First-principles data

Mo₂LaCaO₆ (Pm, #6) | DFT-r2SCAN | T_N: 182 K | T_MF: 292 K
Ru₄V₃Nb (P4/mmm, #123) | DFT-r2SCAN | T_N: 74 K
Mn₂CaO₄ (Fddd, #70) | DFT-r2SCAN | T_N: 103 K | T_MF: 231 K | Curie–Weiss temperature: -352 K | spin-wave bandwidth: 38 meV | max. magnon speed: 13 km s⁻¹ | velocity of the slowest spin waves: 5.4 km s⁻¹; vs measured: Mn2CaO4 (orthorhombic, Pbcm): Néel temperature 225 K
MnCo₂Se₄ (Fd3̄m, #227) | DFT-r2SCAN | T_N: 211 K | T_MF: 238 K | Curie–Weiss temperature: -62 K | spin-wave bandwidth: 27 meV | max. magnon speed: 13 km s⁻¹
GaCo₂Sr₂C (Immm, #71) | DFT-r2SCAN (remark: The state that began with all its spins parallel has lost its moments, and lies 78 meV per spin above this order in r2SCAN, which is far less than parallel spins do in the model. So its spins don't follow the model, and none of these values can be relied on) | T_N: 264 K | max. magnon speed: 160 km s⁻¹
InEuCsTe₃ (Cmcm, #63) | r2SCAN+U | T_N: 1.6 K | T_MF: 5.9 K | Curie–Weiss temperature: -4.1 K